First-principles data

| crystal | space group | method | result |
|---|---|---|---|
| rhombohedral Mg$_4$TeSe$_3$ | R3m | r2SCAN and r2SCAN+rVV10 | high-frequency dielectric constant 4.48; ε$_{ionic}$ 2.40; refractive index n 2.12; birefringence Δn 0.006; sub-bandgap reflectance 0.128; electronic contribution to the polarizability 28.5 Å³ per formula unit |
| orthorhombic In$_3$CsF$_{10}$ | Pmma | r²SCAN | high-frequency dielectric constant 2.33; refractive index n 1.52; birefringence Δn 0.020; sub-bandgap reflectance 0.043; electronic contribution to the polarizability 15.8 Å³ per formula unit; ω$_{LO}$,max 591 cm⁻¹ |